Calculated properties

| Crystal | Space group | System | Functional | Result |
|---|---|---|---|---|
| MnFe5Ni2 | No. 139 | - | DFT-PBEsol | magnetization M 1.9 μB/atom |
| C16H24B2P2 | No. 2 | at 0.5 gigapascals | HSE06+D3(BJ) | calculated minimum direct energy gap 4.996 eV; reciprocal of the direction-averaged inverse hole effective mass 1.949 m₀ |
| PtLi7 | Fm-3m | - | DFT (r2SCAN) | formation enthalpy -0.2 eV per atom |
| γ-molybdenum monocarbide | No. 187 | biaxial ε∥ = +1.5%, (0001) plane | SCAN | N(E) within ~0.2 eV of EF 0.205 states/eV per atom; average Fermi velocity 5.736 10⁵ m/s; E_strain 9.958 meV atom⁻¹; average in-plane stress (tensile positive) 11.29 GPa |